{"formula": "Nb7Cr3", "sg": "C2/m", "xc": "SevenNet-l3i5 (machine-learned potential)", "remark": "doubtful: it relaxed to a cell whose proportions differ from the given one's by over 8%", "formation enthalpy [eV/atom]": 0.21}
{"formula": "Sn2CaSrO6", "sg": "P4/mmm", "case": "in the BaCaSn2O6 lattice", "xc": "DD-r²SCANH", "theoretical Eg [eV]": 4.14}